Simulation summary

zinc indium silicon oxide glass (Zn0.36In0.35Si0.29O1.465) | r2SCAN+rVV10 (remark: a learned potential made the glass) | density (d): 5.114 g/cm³ | modulus of elasticity in tension: 88.4 GPa | mean number of nearest neighbours around a cation: 4.68 | mean bond length: 1.971 Å | formation energy E_f: -2.13 eV per atom
AlLaBaON glass (22.8 at.% Al, 16.5 at.% La, 5.4 at.% Ba, 37.7 at.% O and 17.7 at.% N) | r2SCAN with HSE06's shift (remark: a learned potential made the glass) | calculated Tauc gap: 3.60 eV | refractive index at 633 nm: 2.050